Simulation summary

- a-BN with sp² hybridization, reaction B-N + H2 → B-H + H-N of one molecule with one B-N bond, in the pre-reaction complex at one representative 1.45 Å B–N bond, attacked B coordinated by 3 N, leaving N by 3 B at 116° and 130° to that bond: r2SCAN+rVV10 (remark: the glass is a bond-switching model) Bader charge on B at the site of attack 2.28 e, Bader charge of the leaving nitrogen -2.28 e, Bader charge on the attacking H atom of the molecule 0.03 e, Bader charge of the transferred hydrogen -0.05 e
- amorphous Si28B6P4O75 (BPSG, 3 B : 2 P : 14 Si), reaction B-O + H2O → B-OH + H-O of one molecule with one B-O bond, after reaction at one typical site with bond length 1.35 Å, attacked B bound to 3 O, leaving O bound to 1 B and 1 Si with a bond angle of 142°: r2SCAN+rVV10 (remark: the glass is a bond-switching model) Bader charge on B at the site of attack 2.42 e, Bader charge of the leaving oxygen -1.46 e, AIM charge on the oxygen atom from the reactant molecule -1.44 e, Bader charge of the transferred hydrogen 0.66 e
- amorphous SiBCN with 8 at.% H (Si28B24N54C8H10 model), reaction B-C + HF → B-F + H-C of one molecule with one B-C bond, at one 1.78 Å bond picked as typical, with the attacked B bonded to 3 N and 1 C, and the leaving C to 3 B and 1 Si at angles of 81°, 94° and 122° to the bond, in the product: r2SCAN+rVV10 (remark: the glass is a bond-switching model; the molecule splits at another bond first) Bader charge on B at the site of attack 2.28 e, Bader charge of the leaving carbon -2.08 e, AIM charge on the fluorine atom from the reactant molecule -0.86 e, Bader charge of the transferred hydrogen 0.05 e
- borosilicate glass with a 4:15 molar ratio of boron to silicon (model composition Si30B8O72), reaction B-O + NH3 → B-NH2 + H-O of one molecule with one B-O bond, at one 1.37 Å bond picked for a low transition state, with the attacked B bonded to 3 O, and the leaving O to 1 B and 1 Si at an angle of 124° to the bond, at the transition state: r2SCAN+rVV10 (remark: the glass is a bond-switching model) Bader charge on B at the site of attack 2.40 e, Bader charge of the leaving oxygen -1.50 e, AIM charge on the nitrogen atom from the reactant molecule -1.52 e, Bader charge of the transferred hydrogen 0.58 e